Simulation summary

With PBEsol on HSE06 geometries, we obtain for an Al substitutional on Ge neighboring a P substitutional on Ge in alpha-quartz germanium oxide (charge +1, spin 1/2, about C1 symmetry, nucleus: Ge with 4 O at 1.72 to 1.83 Å, 1.83 Å from the atom with the most spin) (remark: HSE06, which gave the structure, may spread the hole too far) a quadrupole coupling eQVzz/h of ⁷³Ge of -31.0 MHz and a net spin on the atom (in its Voronoi cell) of -0.006 electrons.